{"compound": "wurtzite Al0.75Sc0.25N with In on 8.33% of the cation sites", "system": "stress-free, one quasi-random Al32Sc12In4N48 cell", "method": "HSE06 on r2SCAN+rVV10 geometries", "remark": "this method missed its lab check", "calculated band gap E_g (counting any defect levels) [eV]": 4.43}
{"compound": "a-InGaZnO4 at a low density of 5.53 g/cm³", "system": "O atom (bonded to 2 In and 1 Zn at 1.86 to 2.10 Å), quenched, defect-free, sample ID 5", "method": "r2SCAN with semicore states", "remark": "such values missed their lab check; a learned potential made the glass", "¹⁷O quadrupolar coupling constant C_Q [MHz]": 4.59}
{"compound": "amorphous indium-zinc oxide (5:1 In:Zn)", "system": "In atom (with a share of the trapped electrons; neighbours O at 2.09, 2.24, 2.30, 2.35 and 2.61 Å; nearest metal In at 2.83 Å; 2.66 Å from the defect) at interstitial H (charge -1; as a hydroxyl; nearest metals In at 2.4 Å, In at 2.7 Å, In at 2.7 Å, In at 2.7 Å and In at 2.8 Å)", "method": "r2SCAN", "remark": "such values missed their lab check, which had only other elements; a learned potential made the glass; it may ionize in a larger cell; metals trap two of the electrons, and in HSE06 such forms are almost never as stable as charge +1", "quadrupole coupling constant C_Q of ¹¹⁵In [MHz]": -314, "electric-field-gradient (EFG) asymmetry η": 0.62}
{"compound": "antipolar Pbca ZrO2 (010) slab in vacuum (2 cation layers)", "system": "indexing cell: 10.1 × 5.3 × 5.1 Å, adsorbates: none", "method": "r2SCAN+rVV10", "remark": "not checked against measurements; the film left that phase as it relaxed, and what it became depends on the search", "excess normal force per unit width per face along the 5.08 Å cell edge (positive in tension) [N/m]": -1.54, "surface excess stress per side of the slab, at right angles to the 5.08 Å cell axis (negative if compressive) [N/m]": -3.47, "per-face excess shear stress magnitude along the 5.08 Å cell vector [N/m]": 0.00}
{"compound": "In2O3 (Ia-3) with Mo on 6.25% of the In sites (1.9×10²¹ cm⁻³)", "system": "periodic array of neutral dopants, site beside 6 O, at the undoped r2SCAN lattice, site symmetry -3, no spin-orbit coupling", "method": "HSE06 on r2SCAN geometries", "remark": "not checked against measurements", "calculated undoped host band gap [eV]": 2.587}
{"compound": "single Sb-for-Si substitution 3.0 Å under the mixed Co–Si termination of CoSi(100)", "method": "rev-vdW-DF2", "remark": "this method missed its lab check on pure metals", "seg. energy (ref. like site at depth 4.4 Å, negative favors this site) [eV]": -0.17}
{"compound": "the gas-phase dissociative electron attachment e⁻ + InCl2(NSi2H6) → InCl(NSi2H6) + Cl⁻", "method": "CCSD(T)//ωB97X-D3(BJ)", "remark": "not checked against measurements", "0 K thermochemical limit for the reaction [eV]": 0.27}
{"compound": "monoclinic (P21/c) Hf0.25Zr0.75O2 with Gd on 12.5% of the cation sites and compensating vacancies on 3.12% of the O sites", "system": "stress-free, one quasi-random Zr21Hf7Gd4O62 cell", "method": "r2SCAN+rVV10", "average effective coordination number of O": 3.4, "mean bond length at O sites [Å]": 2.146}
{"compound": "the aqueous half-reaction [SnF3(OH)2(H2O)]⁻ + 2 H⁺ + 2 e⁻ ⇌ [SnF3]⁻ + 3 H2O", "method": "PBE0-D3(BJ)/SMD//B3LYP-D4 with no outer waters", "remark": "the same calculation in ωB97M-V/SMD missed its lab check; the method's mean absolute error on like measurements is 0.38 V", "E⁰ vs. standard hydrogen electrode [V]": 0.41}
{"compound": "diffusion of the pair of substitutional Cu and a vacancy on N sites along the Σ3 (112)[1-10] symmetric tilt grain boundary in rock-salt TiN", "method": "RPBE", "remark": "not checked against measurements", "activation energy for migration along [1-10] [eV]": 2.42}
{"compound": "formation of Cl⁻ and neutral NiCl(thf) by DEA to NiCl2(thf) in the gas phase", "system": "thf: tetrahydrofuran", "method": "B2GP-PLYP-D3(BJ)//ωB97X-D3(BJ)", "remark": "not checked against measurements", "0 K thermochemical limit for the reaction [eV]": -0.67}
{"compound": "amorphous In-Ga-Zn oxide (In:Ga:Zn = 2:3:1)", "system": "O atom (neighbours Ga at 1.83 Å (which has 4 O), In at 1.98 Å (5 O), In at 2.13 Å (6 O); 1.99 Å from the defect) at an O vacancy (charge +1; the missing O was bonded to 1 In, 1 Ga and 2 Zn; nearest metals Zn at 1.9 Å, Zn at 1.9 Å, Ga at 2.0 Å, In at 2.4 Å and In at 3.3 Å)", "method": "LAK on r2SCAN geometries", "remark": "a learned potential made the glass; the structure isn't a minimum in HSE06; this form is never the stable one in HSE06", "s-projected atomic spin population (PAW sphere) [electrons]": 0.003, "p-orbital spin population in the atom's PAW sphere [electrons]": 0.052}
{"compound": "hcp Ru (10-10) facet carrying one Al adatom per cell", "system": "cleavage plane chosen to leave the surface layer 0.78 Å above the adjacent layer, periodic surface cell of 92 Å²", "method": "r2SCAN + Boltzmann transport", "remark": "this method missed its lab check", "diffusivity of surface scattering, 1 - p (0 if perfectly specular)": 0.668, "⟨Δρ·d⟩ per surface, average over current directions, thick film [μΩ cm nm]": 4.52, "surface-scattering contribution to the resistivity–thickness product per surface, thick-film limit, current along [1-210] [μΩ cm nm]": 5.54, "surface-scattering contribution to the resistivity–thickness product per surface, thick-film limit, current along [0001] [μΩ cm nm]": 3.48, "diffuse scattering cross section per defect [Å²]": 19.7, "increase in ρt over the clean surface, normalized to 1 defect per nm² [μΩ cm nm]": 1.33}
{"compound": "WO2Br2(a) → WOBr2(a) + O(a) on the W(110) facet", "method": "harmonic transition-state theory on optB88-vdW//rev-vdW-DF2", "remark": "the same calculation in rev-vdW-DF2 missed its lab check on barriers; the barrier may be far too high, as the path may not begin at the reactant's lowest pose; no saddle, as the path falls straight to the products; further bonds break past the saddle", "log10(k_rev/s⁻¹) at 300 °C, per site at unit coverages": 6.7, "base-10 logarithm of the reactive sticking coefficient at 300 °C": 0.0}
{"compound": "SiH2I(a) → SiH2(a) + I(a) on the Mo(110) facet", "method": "rev-vdW-DF2", "remark": "this method missed its lab check; the saddle is mainly another motion than the bond's breaking", "barrier height from the adsorbed reactant to the transition state [eV]": 0.32}
{"compound": "[Cu(C2H2O2S)(H2O)2]- in aqueous media", "system": "T-shaped, singlet, ligand bound by 1 thiol S; ligand, in any protonation state: thioglycolate", "method": "ωB97M-V/SMD//B3LYP-D4 with 12 explicit outer waters", "total IAO charge of the explicit outer hydration shell [e]": -0.33}